Computed values

PBEsol+U predicts that tetragonal AgLa2LiO2S2 (space group P-4m2) has a calculated electronic band gap of 2.26 eV.
r²SCAN predicts that monoclinic PtNi (space group P2/m) (+1% uniaxial strain parallel to [001]) has a calculated electronic band gap of 0.00 eV. In experiments on unstrained Pt0.5Ni0.5 (alloy, disordered fcc, Fm-3m), the band gap is 0 eV (a metal, no gap).
GGA-PBEsol gives orthorhombic TiLa3O4Cl5 (space group Pnma) (-3% biaxial (100) strain at constant perpendicular cell length) a calculated electronic band gap of 3.58 eV.
mBJ predicts that rhombohedral Mg5Hg2S4Se3 (space group R3m) has a calculated electronic band gap of 1.10 eV.
HSE predicts that Cd4AgAl3 (space group P4/mmm) has a calculated electronic band gap of 0.00 eV.
r²SCAN predicts that Co4FePtNi12 (space group P-1) (+2% uniaxial strain along [100]) has a calculated electronic band gap of 0.00 eV.
HSE predicts that orthorhombic TlK2PO4 (space group Imm2) has a calculated electronic band gap of 5.06 eV.
MS2 predicts that MoC2 (space group P6/mmm) (on the lattice of MoB2) has a calculated electronic band gap of 0.00 eV.
HSE predicts that monoclinic KC2N2I (space group C2/m) (+2% uniaxial strain parallel to [010]) has a calculated electronic band gap of 5.95 eV.
HSE gives triclinic OsMo2Te4 (space group P-1) a calculated electronic band gap of 0.78 eV.
HSE predicts that hexagonal InV2N (space group P6_3/mmc) has a calculated electronic band gap of 0.00 eV.
GGA-PBEsol gives monoclinic IrNb5 (space group C2/m) a calculated electronic band gap of 0.00 eV.
r²SCAN gives orthorhombic ordered Ba0.25Ca0.75S (space group Cmmm) (P-1 site ordering) a calculated electronic band gap of 2.60 eV.
HSE gives monoclinic W4MoNbCN5 (space group Pm) a calculated electronic band gap of 0.00 eV.
HSE06+D3 predicts that trigonal Sn2TiZr2Se10 (space group P3m1) has a calculated electronic band gap of 0.85 eV.
HISS+SOC gives tetragonal yttrium platinum borocarbide (space group I4/mmm) (+2% uniaxial strain parallel to [001]) a calculated electronic band gap of 0.00 eV. In the lab, unstrained YPt2B2C (LuNi2B2C type, I4/mmm) shows a band gap of 0 eV (a metal, no gap).